Calculated properties

Calculations on tetragonal AlZn7Eu2 (space group P-4m2, no. 115) (+2% uniaxial strain along [110], other dimensions held) with DFT-PBEsol yield an average nearest-neighbor distance of 2.644 angstrom, a minimum first-shell distance around Al of 2.562 angstrom and a maximum distance from Al to its first-shell neighbors of 2.562 angstrom. Calculations on tetragonal VHfO4 (space group P-421m, no. 113) (on the lattice of HfNbO4) with DFT (r2SCAN) yield an average nearest-neighbor distance of 1.943 angstrom and a ⟨d⟩ from the V site to its 6 NNs of 2.011 angstrom. Calculations on trigonal Cd3HgS3Te (space group P3m1, no. 156) (on the lattice of HgZn3S3Te) with DFT (r2SCAN) yield an average nearest-neighbor distance of 2.445 angstrom and a ⟨d⟩ from the Cd site to its 4 NNs of 2.495 angstrom. With hybrid DFT (HSE06), we obtain for cubic NbTa3Rb4O12 (space group Im-3m, no. 229) (on the lattice of K4Ta3NbO12) an average nearest-neighbor distance of 2.157 angstrom and a ⟨d⟩ from the Rb site to its 12 NNs of 2.818 angstrom. Calculations on trigonal Al3B3N4As2 (space group P3m1, no. 156) (on the lattice of Al3B3N4P2) with r²SCAN+rVV10 yield an average nearest-neighbor distance of 1.748 angstrom and a mean first-shell distance at the As site of 1.948 angstrom. Calculations on a sheet of WSnSeS3 (on the lattice of WReSeS3) with DFT (r2SCAN) yield an average nearest-neighbor distance of 2.490 angstrom, an out-of-plane distance between the outermost atoms of 4.320 angstrom and a ⟨d⟩ from the Sn site to its 6 NNs of 2.633 angstrom. With DFT-PBEsol, we obtain for monoclinic BaH4O2Br2 (space group C2/m, no. 12) (on the lattice of SrH4O2Br2) an average nearest-neighbor distance of 1.422 angstrom and a ⟨d⟩ from the Ba site to its 2 NNs of 2.552 angstrom. Calculations on CdGeO2 (space group Cm) with r²SCAN+rVV10 yield an average nearest-neighbor distance of 1.951 angstrom and an angle β between the conventional lattice vectors a and c of 90.01 °. Calculations on orthorhombic PbBF5 (space group Pmn21, no. 31) (on the lattice of BaBF5) with DFT (r2SCAN) yield an average nearest-neighbor distance of 1.680 angstrom and a ⟨d⟩ from the Pb site to its 11 NNs of 2.813 angstrom. Calculations on Co7Au2 (space group P-31m) (on the lattice of Pd7Au2) with DFT-PBEsol yield an average nearest-neighbor distance of 2.546 angstrom and a ⟨d⟩ from the Co site to its 12 NNs of 2.752 angstrom. Calculations on monoclinic Ni4CrZrTe6 (space group Pm, no. 6) (on the lattice of ZrTiNi4Te6) with r²SCAN+rVV10 (remark: doubtful) yield an average nearest-neighbor distance of 2.552 angstrom and a ⟨d⟩ from the Cr site to its 10 NNs of 2.793 angstrom. With DFT (r2SCAN), we obtain for rhombohedral Al3Au2In2Sb7 (space group R3m, no. 160) (on the lattice of In2Ga2Al3Sb7) an average nearest-neighbor distance of 2.692 angstrom and a ⟨d⟩ from the Au site to its 4 NNs of 2.668 angstrom. Calculations on CH6BF4N3 (space group R3m) (at 2 GPa) with HSE06+D3 yield an average nearest-neighbor distance of 1.158 angstrom, a minimum first-shell distance around B of 1.383 angstrom and a maximum distance from B to its first-shell neighbors of 1.406 angstrom. Calculations on monoclinic NbTaAsP (space group Cm, no. 8) (+3% shear strain between [100] and [010]) with DFT (r2SCAN) yield an average nearest-neighbor distance of 2.546 angstrom, a minimum first-shell distance around Ta of 2.529 angstrom and a maximum distance from Ta to its first-shell neighbors of 2.641 angstrom. With HSE06+D3, we obtain for monoclinic ZrSe3 (space group P21/m, no. 11) (+1.6% uniaxial strain along [001], other dimensions held) an average nearest-neighbor distance of 2.530 angstrom, a minimum first-shell distance around Zr of 2.725 angstrom and a maximum distance from Zr to its first-shell neighbors of 2.872 angstrom. With DFT (r2SCAN), we obtain for trigonal Ga2In4N3As3 (space group P3m1, no. 156) (+2.25% biaxial strain in the (0001) plane, other dimensions held) an average nearest-neighbor distance of 2.286 angstrom, a minimum first-shell distance around As of 2.411 angstrom and a maximum distance from As to its first-shell neighbors of 2.700 angstrom. With r²SCAN+D3(BJ), we obtain for Ta3ReS6Se2 (space group Imm2) (+3% biaxial strain in the (010) plane, other dimensions held) an average nearest-neighbor distance of 2.476 angstrom, a minimum first-shell distance around Ta of 2.467 angstrom and a maximum distance from Ta to its first-shell neighbors of 2.598 angstrom. Calculations on icosahedral boron arsenide (B6As) (+2.25% shear strain between [0001] and [11-20]) with DFT-PBEsol yield an average nearest-neighbor distance of 1.778 angstrom, a minimum first-shell distance around B of 1.720 angstrom and a maximum distance from B to its first-shell neighbors of 2.003 angstrom. Calculations on rhombohedral Lu2S3 (space group R-3m, no. 166) (on the lattice of Sc2S3) with HSE06+D3 yield an average nearest-neighbor distance of 2.573 angstrom and a ⟨d⟩ from the Lu site to its 6 NNs of 2.653 angstrom. Calculations on hexagonal SnNi7 (space group P-6m2, no. 187) (on the lattice of Ni7Ge) with DFT-PBEsol yield an average nearest-neighbor distance of 2.417 angstrom and a ⟨d⟩ from the Sn site to its 12 NNs of 2.491 angstrom. With DFT (r2SCAN), we obtain for Al7N2P5 (space group I-4m2) (on the lattice of Ga7N2P5) an average nearest-neighbor distance of 2.213 angstrom and a ⟨d⟩ from the Al site to its 4 NNs of 2.255 angstrom. Calculations on NbWSe5 (space group P21/m) (+2.4% biaxial strain in the (100) plane, other dimensions held) with r²SCAN+rVV10 yield an average nearest-neighbor distance of 2.515 angstrom, a minimum first-shell distance around W of 2.512 angstrom and a maximum distance from W to its first-shell neighbors of 2.833 angstrom. With DFT (r2SCAN), we obtain for triclinic ScAu5S4 (space group P-1, no. 2) (on the lattice of Au5AsS4) an average nearest-neighbor distance of 2.344 angstrom and a ⟨d⟩ from the Sc site to its 6 NNs of 2.609 angstrom. Calculations on monoclinic NbInO4 (space group P2/c, no. 13) (+2% biaxial strain in the (001) plane, other dimensions held) with hybrid DFT (HSE06) yield an average nearest-neighbor distance of 1.960 angstrom, a minimum first-shell distance around O of 1.886 angstrom and a maximum distance from O to its first-shell neighbors of 2.173 angstrom. Calculations on trigonal InGeP (space group P3m1, no. 156) (+1.5% biaxial strain in the (0001) plane, other dimensions held) with hybrid DFT (HSE06) yield an average nearest-neighbor distance of 2.485 angstrom, a minimum first-shell distance around In of 2.540 angstrom and a maximum distance from In to its first-shell neighbors of 2.673 angstrom. Calculations on tetragonal Au2TaNb2 (space group I4/mmm, no. 139) (on the lattice of Nb2VAu2) with DFT (r2SCAN) yield an average nearest-neighbor distance of 2.792 angstrom and a ⟨d⟩ from the Ta site to its 14 NNs of 2.982 angstrom. Calculations on tetragonal Mo2CdCaO8 (space group I-4, no. 82) (on the lattice of SrCaMo2O8) with DFT (r2SCAN) yield an average nearest-neighbor distance of 1.908 angstrom and a ⟨d⟩ from the Cd site to its 8 NNs of 2.516 angstrom. With DFT (r2SCAN), we obtain for monoclinic ordered In0.5Al0.5S (space group Cm, no. 8) (on the lattice of InAlSe2) an average nearest-neighbor distance of 2.446 angstrom and a ⟨d⟩ from the S site to its 2 NNs of 2.281 angstrom. With rev-vdW-DF2, we obtain for monoclinic NbMo2Te6 (space group C2/m, no. 12) (on the lattice of Mo2VTe6) an average nearest-neighbor distance of 2.742 angstrom and a ⟨d⟩ from the Nb site to its 6 NNs of 2.790 angstrom. With DFT (r2SCAN), we obtain for trigonal BaSi2 (space group P-3m1, no. 164) (-3% uniaxial strain along [1-100], other dimensions held) an average nearest-neighbor distance of 2.676 angstrom, a minimum first-shell distance around Si of 2.383 angstrom and a maximum distance from Si to its first-shell neighbors of 2.412 angstrom. With DFT-PBEsol, we obtain for tetragonal ZnEuSbF (space group P4/nmm, no. 129) (+0.75% shear strain between [001] and [100]) an average nearest-neighbor distance of 2.604 angstrom, a minimum first-shell distance around Sb of 2.705 angstrom and a maximum distance from Sb to its first-shell neighbors of 2.716 angstrom. Calculations on hexagonal Co3Ir3Nb2 (space group P-6m2, no. 187) (on the lattice of Mo2Ir3Co3) with DFT (r2SCAN) yield an average nearest-neighbor distance of 2.621 angstrom and a ⟨d⟩ from the Nb site to its 12 NNs of 2.672 angstrom.